Computed values

Compound	Theory	Remark	log10 of the rate constant of the forward reaction in s⁻¹ at 200 °C	log10 of the rate constant of the forward reaction in s⁻¹ at 300 °C	log10 of the rate constant of the forward reaction in s⁻¹ at 400 °C	Base-10 logarithm of the per-site reverse rate constant in s⁻¹ at 300 °C and unit coverages	log10 of the reaction probability per gas-surface collision at 300 °C
CHCCHCCHCHO(ads) → CHCCHCCHCO(ads) + H(ads) on the Ru(0001) surface	harmonic transition-state theory on rev-vdW-DF2	this method missed its lab check on barriers	13.0	13.0	13.1	8.4	0.0